Calculated properties

## La2(SeO3)3 (lanthanum(III) selenite) (space group Pnma), O vacancy (V_{O}), 8d: 0.07, 0.04, 0.85
r2SCAN with HSE06 band edges results
remark: further charges may be stable
emission linewidth at 300 K for electron capture by the +1 charge state: 0.66 eV

## Al3V12C8 (space group P6_3/mcm), Ag in dilute solid solution
r2SCAN meta-GGA results
remark: it replaces Al
E_sol at the solubility limit: 0.65 eV
volume change: 3.1 Å³ per solute atom